[PBEsol] HfTi2Pt4Sb4 (space group I-42m, #121): average electron effective mass = 0.80 m₀